Simulation summary

formula & space group & case & functional & wavenumber of the lowest-lying optical phonon at the Brillouin zone centre (negative if imaginary) [1/cm] \\
\hline
VPtTe$_{4}$ & P$\bar{3}$m1, No. 164 & - & r2SCAN+rVV10 & 29.58 \\
ScHfZr$_{3}$ & Cm, No. 8 & +2.4% (001) biaxial strain & r²SCAN & 83.03 \\